Crystal	Symmetry	Theory	Result
bismuth selenochloride	Pnma, #62	AMSET (on r2SCAN's bands)	electron mobility in the photodiode 21.6 cm2/V·s; photodiode hole mobility μh 4.0 cm2/V·s
BiSbTe2S	R3m	HSE06+D3	average volume per atom 28.6 Å³/atom